Calculated properties

compound; symmetry; theory; remark; ΔH_f [eV/atom]
LaAuZn2Sn; Imm2; HSE06; doubtful: it includes the strain energy of another functional's geometry; -0.58
LaLuSe3; Pnma; BLYP; -; -1.99
WTiC2; P31m; PBEsol; -; -0.01
Zr3TiBi2As2 (zirconium titanium bismuth arsenide); P3m1; LDA; -; -0.87